First-principles data

Ag6AuSn in Pmm2, orthorhombic; r2SCAN meta-GGA; heat of formation 0.0 eV per atom
Ti6RhAs2 in P-62m, hexagonal; r2SCAN meta-GGA; heat of formation -0.8 eV per atom
C16H21BrO in P21, monoclinic; r2SCAN+rVV10; heat of formation -0.1 eV per atom
Li4BaCu3F12 in Im-3, cubic; r2SCAN+U; heat of formation -2.8 eV per atom
Mg4Pd4Si3 in C2/c, monoclinic; r2SCAN meta-GGA; heat of formation -0.6 eV per atom
CsCmTe4 in P4/nbm; r2SCAN+rVV10; heat of formation -1.1 eV per atom
Ag5Br7 in P-1, triclinic; r2SCAN+rVV10; heat of formation -0.4 eV per atom
C2H9Cl2NNiO4 in P21, monoclinic; r2SCAN+U+rVV10; heat of formation -0.9 eV per atom
Hf2MnAu in P4/mmm, tetragonal; r2SCAN meta-GGA; heat of formation -0.3 eV per atom
La2CoGa2 in C2/m, monoclinic; r2SCAN meta-GGA; heat of formation -0.5 eV per atom
PuWB3 in P21/m, monoclinic; r2SCAN meta-GGA; heat of formation -0.5 eV per atom
Ag3ReBr7 in Cm; r2SCAN+rVV10; heat of formation -0.4 eV per atom
Cs2K2RuO4 in C2/m, monoclinic; r2SCAN meta-GGA; heat of formation -1.4 eV per atom
CaY2ScS4 in P2/m; r2SCAN meta-GGA; heat of formation -2.2 eV per atom
Ni3Ir2Pt2 in C2/m, monoclinic; r2SCAN meta-GGA; heat of formation 0.0 eV per atom
ReBrCl3 in C2/m, monoclinic; r2SCAN+rVV10; heat of formation -0.8 eV per atom
Ti3PdN in Imma, orthorhombic; r2SCAN meta-GGA; heat of formation -1.1 eV per atom
Sr3Pd2Al2 in Pbcm, orthorhombic; r2SCAN meta-GGA; heat of formation -0.6 eV per atom
Ba6Sr3Ir in Cmcm, orthorhombic; r2SCAN meta-GGA; heat of formation -0.1 eV per atom
MgV2O4 in P1, triclinic; r2SCAN+U; heat of formation -2.7 eV per atom
Li2UZr2S6 in C2/m, monoclinic; r2SCAN meta-GGA; heat of formation -1.8 eV per atom
NaVTeO6 in P-31c, trigonal; r2SCAN meta-GGA; heat of formation -1.8 eV per atom
AgSb4Te7 in P-3m1, trigonal; r2SCAN+rVV10; heat of formation -0.1 eV per atom
La2MgS4 in Pnma; r2SCAN+rVV10; heat of formation -2.2 eV per atom
CaMn2(P2O7)2 in P1, triclinic; r2SCAN+U; heat of formation -2.5 eV per atom
Ba2CrHO3 in Immm, orthorhombic; r2SCAN meta-GGA; heat of formation -2.3 eV per atom
Ca2AgGa3Al4 in P-4m2, tetragonal; r2SCAN meta-GGA; heat of formation -0.4 eV per atom
BaAg2SeS in I4cm, tetragonal; r2SCAN+rVV10; heat of formation -1.0 eV per atom
PtIn2Bi2Se2 in C2/m; r2SCAN+rVV10; heat of formation -0.4 eV per atom
Ba2Pd3Sn4Ge in P-4m2; r2SCAN meta-GGA; heat of formation -0.7 eV per atom
MgTaCo2 in P4/mmm, tetragonal; r2SCAN meta-GGA; heat of formation -0.1 eV per atom
HfCuSn in P63mc, hexagonal; r2SCAN meta-GGA; heat of formation -0.3 eV per atom